First-principles data

AuMn2C (C2/m)
functional: GGA-PBEsol
density of states within about 0.4 eV of the Fermi level: 0.715 states/eV per atom
spin polarisation near the Fermi level: -3.13 %
largest spin moment on one atom: 2.218 μB